Relaxed structures from a DFT study of atomic I adsorbed on Ni/Si-terminated NiSi(111) precovered with 1.9 dmap per nm²

They can include metastable forms and reference structures, such as a clean host or a free molecule. Learned potentials proposed many of the starting structures, and made any amorphous part.

A slab (C15H36IN3Ni56O3Si64), relaxed in rev-vdW-DF2 with the first 68 atoms held:
178
Lattice="12.7812 0 0 -2.3901 12.0786 0 0 0 27.5" pbc="T T F"
Si 12.391 1.375 6
Si 5.402 4.395 6
Si 11.195 7.415 6
Si 4.207 10.434 6
Ni 7.761 0.351 6.214
Ni 0.773 3.371 6.214
Ni 6.566 6.391 6.214
Ni -0.422 9.41 6.214
Si 2.795 2.331 6.349
Si 8.588 5.351 6.349
Si 1.6 8.37 6.349
Si 7.393 11.39 6.349
Si 8.068 2.721 6.425
Si 1.08 5.741 6.425
Si 6.873 8.76 6.425
Si -0.115 11.78 6.425
Ni 10.09 1.681 6.56
Ni 3.102 4.701 6.56
Ni 8.895 7.721 6.56
Ni 1.907 10.74 6.56
Si 5.46 0.657 6.774
Si 11.253 3.677 6.774
Si 4.265 6.697 6.774
Si 10.058 9.716 6.774
Ni 4.741 2.824 7.511
Ni 10.534 5.844 7.511
Ni 3.546 8.863 7.511
Ni 9.339 11.883 7.511
Ni 1.213 1.257 7.78
Ni 7.007 4.277 7.78
Ni 0.018 7.296 7.78
Ni 5.811 10.316 7.78
Si 7.483 0.404 8.517
Si 0.494 3.424 8.517
Si 6.288 6.443 8.517
Si -0.701 9.463 8.517
Ni 8.646 2.4 8.731
Ni 1.658 5.42 8.731
Ni 7.451 8.439 8.731
Ni 0.463 11.459 8.731
Si 10.668 1.36 8.866
Si 3.16 1.75 8.942
Si 3.68 4.379 8.866
Si 8.953 4.77 8.942
Si 9.473 7.399 8.866
Si 1.965 7.789 8.942
Si 2.485 10.419 8.866
Si 7.758 10.809 8.942
Ni 5.182 0.71 9.077
Ni 10.975 3.73 9.077
Ni 3.987 6.749 9.077
Ni 9.78 9.769 9.077
Si 6.345 2.706 9.291
Si -0.643 5.725 9.291
Si 5.15 8.745 9.291
Si -1.838 11.765 9.291
Ni -0.167 1.853 10.028
Ni 5.627 4.873 10.028
Ni -1.362 7.892 10.028
Ni 4.432 10.912 10.028
Ni 9.087 0.286 10.296
Ni 2.099 3.305 10.296
Ni 7.892 6.325 10.296
Ni 0.903 9.345 10.296
Si 8.368 2.453 11.033
Si 1.38 5.472 11.033
Si 7.173 8.492 11.033
Si 0.185 11.512 11.033
Ni 3.742 1.438 11.23
Ni 9.521 4.47 11.255
Ni 2.536 7.481 11.254
Ni 8.327 10.51 11.259
Si 5.762 0.371 11.434
Si 11.018 0.807 11.434
Si 11.54 3.407 11.418
Si 4.553 6.4 11.435
Si 10.362 9.434 11.415
Si 2.843 9.854 11.44
Si 4.043 3.81 11.46
Si 9.829 6.833 11.483
Ni 4.846 8.756 11.532
Ni 6.053 2.726 11.551
Ni -0.943 5.754 11.558
Ni -2.126 11.802 11.578
Si 1.465 1.705 11.735
Si 7.235 4.733 11.757
Si 0.242 7.75 11.751
Si 6.027 10.777 11.76
Ni -0.463 9.963 12.588
Ni 0.653 3.897 12.709
Ni 6.432 6.961 12.706
Ni 7.612 0.928 12.771
Ni 9.95 2.346 12.871
Ni 2.972 5.341 12.879
Ni 8.738 8.381 12.869
Ni 1.777 11.368 12.877
Ni 11.511 0.401 13.631
Si 3.439 1.351 13.605
Si 9.169 4.394 13.64
Si 2.189 7.368 13.62
Ni 3.376 9.457 13.64
Si 7.956 10.431 13.626
Ni 4.559 3.454 13.68
Ni 10.345 6.473 13.722
Si 5.458 8.649 13.795
Ni 1.097 1.534 13.899
Si 6.601 2.587 13.861
Ni 6.85 4.756 13.94
Si -0.34 5.578 13.852
Ni -0.138 7.76 13.942
Si 10.7 8.889 13.947
Si -1.748 11.382 13.948
Si 11.9 2.668 14.017
Ni 5.671 10.816 13.954
Si 3.629 11.761 14.111
Si 2.36 3.515 14.23
Si 4.831 5.754 14.153
Si 9.371 0.615 14.279
Si 8.125 6.621 14.257
Si 1.205 9.582 14.254
O 11.84 3.249 15.601
O 5.809 0.161 15.734
O 4.565 6.422 15.7
H 3.76 0.125 15.946
H 9.874 3.456 16.105
H 8.453 9.066 16.113
H 8.137 2.673 16.301
N 7.939 7.023 16.317
H 6.203 8.23 16.269
N 9.364 0.931 16.37
H 9.833 7.961 16.357
N 1.16 9.671 16.379
H 11.473 0.991 16.463
C 10.812 3.053 16.542
H 0.524 7.646 16.491
H 2.296 7.873 16.494
H -0.943 9.546 16.464
C 2.282 11.97 16.538
H 7.277 1.149 16.602
H 3.214 10.021 16.598
H 6.002 11.136 16.578
H -0.308 11.21 16.551
H 7.908 4.945 16.746
H 9.523 5.701 16.702
C 8.801 8.182 16.664
H 7.789 11.089 16.703
C 8.186 1.714 16.83
I 2.175 3.696 16.788
H 5.906 5.252 16.755
C 5.46 6.265 16.796
C 6.56 7.346 16.825
C 10.625 1.56 16.877
C 1.343 8.275 16.868
C -0.143 10.175 16.88
C 2.276 10.485 16.944
C 8.483 5.837 17.023
C 6.888 11.654 16.975
H 4.781 1.857 17.427
H 11.426 4.879 17.527
C 4.719 0.809 17.752
C 11.175 3.843 17.797
H 8.759 8.361 17.753
H 8.268 1.885 17.92
H 6.711 7.649 17.877
H 10.613 1.426 17.975
H 3.777 5.726 18.04
H 1.345 8.281 17.973
H -0.156 10.125 17.983
H 2.218 10.385 18.044
H 8.438 6.003 18.114
C 4.636 6.406 18.076
H 6.821 11.751 18.073
H 4.266 7.44 18.175
H 12.059 3.403 18.279
H 5.59 0.57 18.384
H 3.807 0.695 18.357
H 10.338 3.842 18.514
H 5.248 6.169 18.961

A slab (C15H36IN3Ni56O3Si64), relaxed in rev-vdW-DF2 with the first 68 atoms held:
178
Lattice="12.7812 0 0 -2.3901 12.0786 0 0 0 27.5" pbc="T T F"
Si 12.391 1.375 6
Si 5.402 4.395 6
Si 11.195 7.415 6
Si 4.207 10.434 6
Ni 7.761 0.351 6.214
Ni 0.773 3.371 6.214
Ni 6.566 6.391 6.214
Ni -0.422 9.41 6.214
Si 2.795 2.331 6.349
Si 8.588 5.351 6.349
Si 1.6 8.37 6.349
Si 7.393 11.39 6.349
Si 8.068 2.721 6.425
Si 1.08 5.741 6.425
Si 6.873 8.76 6.425
Si -0.115 11.78 6.425
Ni 10.09 1.681 6.56
Ni 3.102 4.701 6.56
Ni 8.895 7.721 6.56
Ni 1.907 10.74 6.56
Si 5.46 0.657 6.774
Si 11.253 3.677 6.774
Si 4.265 6.697 6.774
Si 10.058 9.716 6.774
Ni 4.741 2.824 7.511
Ni 10.534 5.844 7.511
Ni 3.546 8.863 7.511
Ni 9.339 11.883 7.511
Ni 1.213 1.257 7.78
Ni 7.007 4.277 7.78
Ni 0.018 7.296 7.78
Ni 5.811 10.316 7.78
Si 7.483 0.404 8.517
Si 0.494 3.424 8.517
Si 6.288 6.443 8.517
Si -0.701 9.463 8.517
Ni 8.646 2.4 8.731
Ni 1.658 5.42 8.731
Ni 7.451 8.439 8.731
Ni 0.463 11.459 8.731
Si 10.668 1.36 8.866
Si 3.16 1.75 8.942
Si 3.68 4.379 8.866
Si 8.953 4.77 8.942
Si 9.473 7.399 8.866
Si 1.965 7.789 8.942
Si 2.485 10.419 8.866
Si 7.758 10.809 8.942
Ni 5.182 0.71 9.077
Ni 10.975 3.73 9.077
Ni 3.987 6.749 9.077
Ni 9.78 9.769 9.077
Si 6.345 2.706 9.291
Si -0.643 5.725 9.291
Si 5.15 8.745 9.291
Si -1.838 11.765 9.291
Ni -0.167 1.853 10.028
Ni 5.627 4.873 10.028
Ni -1.362 7.892 10.028
Ni 4.432 10.912 10.028
Ni 9.087 0.286 10.296
Ni 2.099 3.305 10.296
Ni 7.892 6.325 10.296
Ni 0.903 9.345 10.296
Si 8.368 2.453 11.033
Si 1.38 5.472 11.033
Si 7.173 8.492 11.033
Si 0.185 11.512 11.033
Ni 9.522 4.473 11.249
Ni 8.33 10.5 11.241
Ni 3.729 1.442 11.258
Ni 2.538 7.484 11.262
Si 5.739 0.362 11.434
Si 11.546 3.405 11.411
Si 4.555 6.4 11.432
Si 10.365 9.439 11.42
Si 2.848 9.848 11.438
Si 11.023 0.796 11.461
Si 4.046 3.805 11.451
Si 9.827 6.841 11.471
Ni 4.858 8.755 11.543
Ni 6.052 2.713 11.554
Ni -0.934 5.774 11.592
Ni -2.132 11.804 11.575
Si 7.233 4.728 11.746
Si 6.041 10.766 11.744
Si 1.44 1.712 11.763
Si 0.246 7.756 11.756
Ni 0.708 3.904 12.574
Ni -0.47 9.95 12.607
Ni 7.62 0.908 12.723
Ni 6.423 6.95 12.718
Ni 9.935 2.362 12.827
Ni 2.97 5.328 12.864
Ni 8.743 8.403 12.858
Ni 1.761 11.348 12.875
Si 3.362 1.314 13.63
Si 9.16 4.397 13.634
Si 2.193 7.336 13.637
Ni 3.356 9.432 13.633
Si 7.99 10.48 13.615
Ni 11.496 0.478 13.682
Ni 4.546 3.392 13.661
Ni 10.304 6.484 13.698
Si 5.41 8.592 13.843
Ni 1.035 1.601 13.94
Si 6.63 2.558 13.869
Ni 6.85 4.735 13.921
Ni -0.149 7.625 13.939
Ni 5.679 10.769 13.912
Si -1.758 11.417 13.93
Si 11.88 2.835 13.985
Si -0.532 5.36 13.961
Si 10.716 8.86 13.96
Si 4.801 5.701 14.148
Si 3.652 11.747 14.073
Si 2.331 3.543 14.213
Si 9.308 0.654 14.29
Si 8.116 6.641 14.256
Si 1.183 9.525 14.255
O 5.857 0.203 15.665
O 4.604 6.168 15.773
H 3.804 0.138 15.856
O 8.979 0.942 15.896
H 8.157 9.107 16.179
H 6.252 5.029 16.297
N 7.981 6.994 16.305
H 9.709 8.22 16.31
N 1.189 9.69 16.344
H 6.114 7.977 16.359
H 10.666 1.969 16.521
H 0.553 7.667 16.528
H 2.326 7.895 16.527
H -0.916 9.577 16.486
H 3.254 10.051 16.525
H -0.272 11.24 16.48
C 2.325 12.006 16.46
H 9.75 5.88 16.639
H 8.686 11.611 16.628
I 1.725 3.925 16.682
H 8.252 4.919 16.703
C 5.662 5.885 16.694
C 8.669 8.264 16.662
C 9.885 1.305 16.942
C 6.581 7.108 16.85
C 1.372 8.309 16.883
C -0.104 10.22 16.852
C 2.322 10.52 16.877
C 8.705 5.878 16.979
H 4.754 1.912 17.292
C 10.525 0.016 17.472
H 0.381 0.56 17.466
H 8.59 2.914 17.556
C 4.735 0.873 17.651
H 8.65 8.387 17.757
H 7.31 11.419 17.761
H 4.395 4.616 17.899
H 6.7 7.35 17.922
C 9.094 2.046 18.005
H 12.282 2.018 17.979
C 5.054 5.483 18.03
H 1.371 8.356 17.986
H -0.092 10.223 17.955
H 2.279 10.431 17.977
H 8.656 6.022 18.071
H 3.837 0.737 18.273
H 5.631 0.695 18.267
C 12.567 1.007 18.296
H 8.322 1.385 18.429
H 4.455 6.31 18.444
H 9.986 10.389 18.497
N 11.391 0.213 18.63
H 5.848 5.228 18.75
H 9.753 2.38 18.819
H 0.433 1.101 19.181
C 9.388 11.016 19.204
H 8.491 10.446 19.491
H 9.996 11.181 20.106

A slab (C15H36IN3Ni56O3Si64), relaxed in rev-vdW-DF2 with the first 68 atoms held:
178
Lattice="12.7812 0 0 -2.3901 12.0786 0 0 0 27.5" pbc="T T F"
Si 12.391 1.375 6
Si 5.402 4.395 6
Si 11.195 7.415 6
Si 4.207 10.434 6
Ni 7.761 0.351 6.214
Ni 0.773 3.371 6.214
Ni 6.566 6.391 6.214
Ni -0.422 9.41 6.214
Si 2.795 2.331 6.349
Si 8.588 5.351 6.349
Si 1.6 8.37 6.349
Si 7.393 11.39 6.349
Si 8.068 2.721 6.425
Si 1.08 5.741 6.425
Si 6.873 8.76 6.425
Si -0.115 11.78 6.425
Ni 10.09 1.681 6.56
Ni 3.102 4.701 6.56
Ni 8.895 7.721 6.56
Ni 1.907 10.74 6.56
Si 5.46 0.657 6.774
Si 11.253 3.677 6.774
Si 4.265 6.697 6.774
Si 10.058 9.716 6.774
Ni 4.741 2.824 7.511
Ni 10.534 5.844 7.511
Ni 3.546 8.863 7.511
Ni 9.339 11.883 7.511
Ni 1.213 1.257 7.78
Ni 7.007 4.277 7.78
Ni 0.018 7.296 7.78
Ni 5.811 10.316 7.78
Si 7.483 0.404 8.517
Si 0.494 3.424 8.517
Si 6.288 6.443 8.517
Si -0.701 9.463 8.517
Ni 8.646 2.4 8.731
Ni 1.658 5.42 8.731
Ni 7.451 8.439 8.731
Ni 0.463 11.459 8.731
Si 10.668 1.36 8.866
Si 3.16 1.75 8.942
Si 3.68 4.379 8.866
Si 8.953 4.77 8.942
Si 9.473 7.399 8.866
Si 1.965 7.789 8.942
Si 2.485 10.419 8.866
Si 7.758 10.809 8.942
Ni 5.182 0.71 9.077
Ni 10.975 3.73 9.077
Ni 3.987 6.749 9.077
Ni 9.78 9.769 9.077
Si 6.345 2.706 9.291
Si -0.643 5.725 9.291
Si 5.15 8.745 9.291
Si -1.838 11.765 9.291
Ni -0.167 1.853 10.028
Ni 5.627 4.873 10.028
Ni -1.362 7.892 10.028
Ni 4.432 10.912 10.028
Ni 9.087 0.286 10.296
Ni 2.099 3.305 10.296
Ni 7.892 6.325 10.296
Ni 0.903 9.345 10.296
Si 8.368 2.453 11.033
Si 1.38 5.472 11.033
Si 7.173 8.492 11.033
Si 0.185 11.512 11.033
Ni 3.747 1.445 11.247
Ni 9.514 4.467 11.245
Ni 8.33 10.514 11.25
Ni 2.54 7.481 11.255
Si 5.765 0.369 11.44
Si 11.017 0.809 11.443
Si 11.54 3.403 11.425
Si 4.05 3.814 11.438
Si 4.565 6.408 11.442
Si 10.367 9.441 11.411
Si 2.849 9.848 11.444
Ni 6.058 2.717 11.547
Ni -0.944 5.746 11.532
Si 9.83 6.831 11.457
Ni 4.863 8.762 11.562
Ni -2.126 11.811 11.583
Si 1.467 1.707 11.732
Si 0.236 7.751 11.748
Si 7.222 4.746 11.791
Si 6.033 10.779 11.758
Ni -0.479 9.97 12.596
Ni 0.656 3.904 12.733
Ni 6.425 6.965 12.745
Ni 7.617 0.923 12.781
Ni 8.748 8.39 12.812
Ni 9.943 2.354 12.873
Ni 2.964 5.324 12.863
Ni 1.773 11.365 12.876
Ni 11.504 0.418 13.646
Si 3.405 1.324 13.623
Ni 4.573 3.418 13.639
Si 9.18 4.436 13.622
Si 2.183 7.371 13.604
Si 7.967 10.418 13.624
Ni 10.363 6.5 13.666
Ni 3.367 9.447 13.652
Si 6.668 2.638 13.838
Si -0.349 5.608 13.799
Ni 1.078 1.554 13.896
Ni -0.151 7.786 13.935
Si 5.421 8.588 13.906
Ni 5.673 10.777 13.946
Si -1.756 11.399 13.944
Si 11.887 2.693 14.025
Ni 6.876 4.809 13.999
Si 10.664 8.899 13.995
Si 3.635 11.742 14.1
Si 2.388 3.505 14.221
Si 4.797 5.71 14.192
Si 1.189 9.595 14.244
Si 9.364 0.596 14.289
Si 8.178 6.701 14.307
O 11.768 3.316 15.614
O 5.825 0.141 15.727
O 4.325 6.137 15.776
H 9.738 3.335 15.86
H 3.803 0.176 16.065
H 1.892 5.833 16.127
H 4.416 3.316 16.195
N 2.366 3.792 16.295
N 9.371 0.882 16.387
H 11.463 1.069 16.444
C 10.647 3.086 16.449
H 0.486 4.74 16.352
N 1.117 9.705 16.363
H 0.8 2.378 16.498
H 8.096 2.593 16.473
H 0.402 7.713 16.454
H 2.189 7.893 16.533
H -0.991 9.627 16.51
H 3.19 9.957 16.547
H -0.323 11.277 16.46
H 7.281 1.02 16.617
H 6.126 11.029 16.612
H 7.91 11.061 16.629
C 2.347 11.944 16.583
H 2.452 1.713 16.69
C 1.517 4.953 16.658
I 8.405 7.7 16.748
C 3.764 3.943 16.828
H 6.411 4.668 16.799
C 8.169 1.587 16.904
C 10.592 1.601 16.86
C 1.796 2.563 16.914
C 1.229 8.311 16.866
C -0.167 10.266 16.858
C 2.278 10.447 16.926
C 4.356 5.348 16.959
C 7.006 11.587 16.964
H 10.764 5.074 17.28
C 5.764 5.191 17.525
H 5.115 1.73 17.628
C 10.721 4.034 17.636
H 3.753 5.915 17.693
H 6.205 6.175 17.715
H 1.551 5.113 17.75
C 4.918 0.678 17.864
H 3.758 3.527 17.851
H 10.609 1.504 17.962
H 8.242 1.66 18.005
H 1.734 2.711 18.008
H 1.184 8.322 17.969
H -0.156 10.287 17.963
H 2.238 10.311 18.023
H 6.999 11.658 18.065
H 11.611 3.824 18.252
H 9.828 3.928 18.271
H 5.77 0.289 18.445
H 4.018 0.612 18.494
H 5.749 4.621 18.469

A slab (C15H36IN3Ni56O3Si64), relaxed in rev-vdW-DF2 with the first 68 atoms held:
178
Lattice="12.7812 0 0 -2.3901 12.0786 0 0 0 27.5" pbc="T T F"
Si 12.391 1.375 6
Si 5.402 4.395 6
Si 11.195 7.415 6
Si 4.207 10.434 6
Ni 7.761 0.351 6.214
Ni 0.773 3.371 6.214
Ni 6.566 6.391 6.214
Ni -0.422 9.41 6.214
Si 2.795 2.331 6.349
Si 8.588 5.351 6.349
Si 1.6 8.37 6.349
Si 7.393 11.39 6.349
Si 8.068 2.721 6.425
Si 1.08 5.741 6.425
Si 6.873 8.76 6.425
Si -0.115 11.78 6.425
Ni 10.09 1.681 6.56
Ni 3.102 4.701 6.56
Ni 8.895 7.721 6.56
Ni 1.907 10.74 6.56
Si 5.46 0.657 6.774
Si 11.253 3.677 6.774
Si 4.265 6.697 6.774
Si 10.058 9.716 6.774
Ni 4.741 2.824 7.511
Ni 10.534 5.844 7.511
Ni 3.546 8.863 7.511
Ni 9.339 11.883 7.511
Ni 1.213 1.257 7.78
Ni 7.007 4.277 7.78
Ni 0.018 7.296 7.78
Ni 5.811 10.316 7.78
Si 7.483 0.404 8.517
Si 0.494 3.424 8.517
Si 6.288 6.443 8.517
Si -0.701 9.463 8.517
Ni 8.646 2.4 8.731
Ni 1.658 5.42 8.731
Ni 7.451 8.439 8.731
Ni 0.463 11.459 8.731
Si 10.668 1.36 8.866
Si 3.16 1.75 8.942
Si 3.68 4.379 8.866
Si 8.953 4.77 8.942
Si 9.473 7.399 8.866
Si 1.965 7.789 8.942
Si 2.485 10.419 8.866
Si 7.758 10.809 8.942
Ni 5.182 0.71 9.077
Ni 10.975 3.73 9.077
Ni 3.987 6.749 9.077
Ni 9.78 9.769 9.077
Si 6.345 2.706 9.291
Si -0.643 5.725 9.291
Si 5.15 8.745 9.291
Si -1.838 11.765 9.291
Ni -0.167 1.853 10.028
Ni 5.627 4.873 10.028
Ni -1.362 7.892 10.028
Ni 4.432 10.912 10.028
Ni 9.087 0.286 10.296
Ni 2.099 3.305 10.296
Ni 7.892 6.325 10.296
Ni 0.903 9.345 10.296
Si 8.368 2.453 11.033
Si 1.38 5.472 11.033
Si 7.173 8.492 11.033
Si 0.185 11.512 11.033
Ni 3.742 1.438 11.23
Ni 9.521 4.47 11.255
Ni 2.535 7.482 11.254
Ni 8.327 10.51 11.259
Si 5.762 0.372 11.434
Si 11.018 0.808 11.434
Si 11.54 3.407 11.418
Si 4.553 6.4 11.434
Si 10.361 9.434 11.415
Si 2.842 9.855 11.44
Si 4.043 3.81 11.46
Si 9.829 6.833 11.483
Ni 4.846 8.756 11.531
Ni 6.053 2.727 11.551
Ni -0.943 5.754 11.558
Ni -2.126 11.803 11.578
Si 1.465 1.705 11.735
Si 7.236 4.733 11.757
Si 0.242 7.75 11.751
Si 6.026 10.777 11.76
Ni -0.464 9.963 12.588
Ni 0.653 3.898 12.709
Ni 6.432 6.961 12.705
Ni 7.612 0.929 12.772
Ni 9.95 2.347 12.871
Ni 2.972 5.341 12.878
Ni 8.738 8.381 12.869
Ni 1.776 11.369 12.877
Ni 11.511 0.402 13.631
Si 3.439 1.353 13.605
Si 9.169 4.394 13.64
Si 2.187 7.369 13.62
Ni 3.375 9.458 13.64
Si 7.956 10.431 13.627
Ni 4.559 3.456 13.681
Ni 10.344 6.473 13.723
Si 5.459 8.65 13.793
Ni 1.097 1.535 13.899
Si 6.601 2.587 13.861
Ni 6.849 4.756 13.94
Si -0.341 5.578 13.852
Ni -0.139 7.761 13.941
Si 10.7 8.89 13.947
Si -1.748 11.383 13.948
Si 11.9 2.668 14.017
Ni 5.671 10.817 13.955
Si 3.629 11.761 14.112
Si 2.36 3.516 14.232
Si 4.832 5.755 14.152
Si 9.371 0.616 14.28
Si 8.123 6.621 14.257
Si 1.204 9.582 14.253
O 11.842 3.248 15.601
O 5.807 0.161 15.734
O 4.562 6.436 15.692
H 3.758 0.125 15.943
H 9.876 3.456 16.104
H 8.469 9.059 16.12
H 8.139 2.673 16.302
N 7.934 7.021 16.317
H 6.209 8.243 16.265
N 9.365 0.931 16.371
H 9.837 7.938 16.361
N 1.155 9.673 16.378
H 11.475 0.991 16.464
C 10.813 3.054 16.542
H 0.514 7.65 16.491
H 2.287 7.873 16.492
H -0.948 9.552 16.463
H -0.31 11.214 16.549
C 2.279 11.971 16.537
H 7.278 1.15 16.603
H 3.209 10.021 16.596
H 6.003 11.137 16.58
H 7.881 4.941 16.739
H 9.503 5.683 16.706
C 8.808 8.169 16.668
H 7.79 11.088 16.702
C 8.187 1.714 16.831
I 2.18 3.71 16.791
H 5.878 5.269 16.782
C 5.444 6.289 16.799
C 6.557 7.357 16.823
C 10.627 1.561 16.878
C 1.335 8.277 16.867
C -0.147 10.18 16.879
C 2.272 10.485 16.942
C 8.463 5.827 17.022
C 6.89 11.655 16.976
H 4.776 1.858 17.425
H 11.423 4.881 17.524
C 4.714 0.811 17.75
C 11.175 3.845 17.795
H 8.767 8.346 17.757
H 8.269 1.885 17.921
H 6.711 7.661 17.875
H 10.615 1.427 17.975
H 3.738 5.8 18.031
H 1.338 8.283 17.971
H -0.16 10.13 17.982
H 2.215 10.385 18.043
H 8.415 5.99 18.113
C 4.609 6.465 18.067
H 4.257 7.507 18.145
H 6.824 11.751 18.074
H 12.061 3.408 18.278
H 5.585 0.572 18.384
H 3.801 0.696 18.354
H 10.338 3.843 18.513
H 5.206 6.231 18.963

A slab (C15H36N3Ni56O3Si64), relaxed in rev-vdW-DF2 with the first 68 atoms held:
177
Lattice="12.7812 0 0 -2.3901 12.0786 0 0 0 27.5" pbc="T T F"
Si 12.391 1.375 6
Si 5.402 4.395 6
Si 11.195 7.415 6
Si 4.207 10.434 6
Ni 7.761 0.351 6.214
Ni 0.773 3.371 6.214
Ni 6.566 6.391 6.214
Ni -0.422 9.41 6.214
Si 2.795 2.331 6.349
Si 8.588 5.351 6.349
Si 1.6 8.37 6.349
Si 7.393 11.39 6.349
Si 8.068 2.721 6.425
Si 1.08 5.741 6.425
Si 6.873 8.76 6.425
Si -0.115 11.78 6.425
Ni 10.09 1.681 6.56
Ni 3.102 4.701 6.56
Ni 8.895 7.721 6.56
Ni 1.907 10.74 6.56
Si 5.46 0.657 6.774
Si 11.253 3.677 6.774
Si 4.265 6.697 6.774
Si 10.058 9.716 6.774
Ni 4.741 2.824 7.511
Ni 10.534 5.844 7.511
Ni 3.546 8.863 7.511
Ni 9.339 11.883 7.511
Ni 1.213 1.257 7.78
Ni 7.007 4.277 7.78
Ni 0.018 7.296 7.78
Ni 5.811 10.316 7.78
Si 7.483 0.404 8.517
Si 0.494 3.424 8.517
Si 6.288 6.443 8.517
Si -0.701 9.463 8.517
Ni 8.646 2.4 8.731
Ni 1.658 5.42 8.731
Ni 7.451 8.439 8.731
Ni 0.463 11.459 8.731
Si 10.668 1.36 8.866
Si 3.16 1.75 8.942
Si 3.68 4.379 8.866
Si 8.953 4.77 8.942
Si 9.473 7.399 8.866
Si 1.965 7.789 8.942
Si 2.485 10.419 8.866
Si 7.758 10.809 8.942
Ni 5.182 0.71 9.077
Ni 10.975 3.73 9.077
Ni 3.987 6.749 9.077
Ni 9.78 9.769 9.077
Si 6.345 2.706 9.291
Si -0.643 5.725 9.291
Si 5.15 8.745 9.291
Si -1.838 11.765 9.291
Ni -0.167 1.853 10.028
Ni 5.627 4.873 10.028
Ni -1.362 7.892 10.028
Ni 4.432 10.912 10.028
Ni 9.087 0.286 10.296
Ni 2.099 3.305 10.296
Ni 7.892 6.325 10.296
Ni 0.903 9.345 10.296
Si 8.368 2.453 11.033
Si 1.38 5.472 11.033
Si 7.173 8.492 11.033
Si 0.185 11.512 11.033
Ni 3.731 1.417 11.213
Ni 9.52 4.472 11.249
Ni 8.33 10.504 11.24
Ni 2.536 7.487 11.258
Si 5.744 0.362 11.428
Si 11.543 3.408 11.406
Si 4.544 6.394 11.431
Si 10.362 9.441 11.421
Si 2.85 9.849 11.436
Si 11.022 0.798 11.465
Ni 6.053 2.712 11.546
Si 4.034 3.784 11.477
Si 9.824 6.843 11.479
Ni 4.856 8.753 11.543
Ni -0.938 5.78 11.595
Ni -2.128 11.809 11.576
Si 6.041 10.766 11.744
Si 1.445 1.726 11.792
Si 7.232 4.727 11.751
Si 0.246 7.76 11.758
Ni 0.712 3.906 12.539
Ni -0.473 9.956 12.606
Ni 7.62 0.916 12.723
Ni 6.413 6.954 12.712
Ni 9.945 2.373 12.836
Ni 2.953 5.309 12.88
Ni 8.74 8.408 12.858
Ni 1.764 11.353 12.868
Si 3.393 1.333 13.591
Si 9.158 4.409 13.639
Si 2.197 7.34 13.631
Ni 3.358 9.44 13.634
Si 7.994 10.491 13.611
Ni 11.502 0.49 13.683
Ni 4.55 3.407 13.686
Ni 10.294 6.495 13.718
Si 5.416 8.603 13.843
Si 6.628 2.57 13.866
Ni 6.85 4.747 13.927
Ni -0.153 7.627 13.939
Ni 5.681 10.78 13.913
Si -1.742 11.434 13.933
Ni 1.055 1.615 13.986
Si 11.909 2.846 13.993
Si -0.537 5.357 13.956
Si 10.712 8.873 13.97
Si 4.798 5.708 14.132
Si 3.652 11.76 14.067
Si 1.181 9.526 14.245
Si 9.31 0.661 14.289
Si 2.317 3.508 14.282
Si 8.095 6.66 14.266
O 5.844 0.221 15.659
H 3.788 0.117 15.801
O 4.575 6.179 15.755
O 8.998 0.942 15.902
H 7.998 9.175 16.173
H 6.221 5.045 16.306
N 7.915 7.059 16.334
H 9.588 8.361 16.302
N 1.19 9.694 16.347
H 10.502 2.28 16.395
H 6.025 7.995 16.434
C 2.298 12.017 16.431
H 0.58 7.669 16.534
H 2.351 7.918 16.519
H -0.913 9.555 16.495
H 3.25 10.077 16.522
H -0.288 11.225 16.49
H 8.874 11.974 16.607
C 5.612 5.891 16.695
H 9.724 6.01 16.658
C 8.551 8.363 16.665
H 8.259 5.004 16.764
C 9.863 1.516 16.885
C 6.516 7.121 16.892
C 1.394 8.318 16.884
C -0.107 10.207 16.859
C 2.314 10.539 16.871
C 8.685 5.982 17.016
H 0.579 1.031 17.183
H 4.655 1.94 17.217
H -0.381 2.506 17.433
C 10.732 0.391 17.455
H 8.321 2.908 17.462
C 4.657 0.91 17.601
H 4.281 4.609 17.803
H 8.539 8.508 17.759
C -0.01 1.602 17.937
C 8.991 2.178 17.939
H 7.654 11.725 17.893
C 4.948 5.461 17.996
H 6.638 7.327 17.971
H 1.402 8.365 17.987
H -0.09 10.208 17.963
H 2.275 10.463 17.973
H 8.65 6.142 18.107
H 3.752 0.758 18.211
H 5.545 0.773 18.238
H 8.367 1.42 18.438
H 4.345 6.285 18.411
N 11.668 0.823 18.491
H 10.326 11.03 18.577
H 0.664 1.915 18.748
H 9.612 2.677 18.696
H 5.701 5.164 18.743
C 9.782 11.756 19.229
H 8.948 11.222 19.709
H 0.085 0.014 20.014
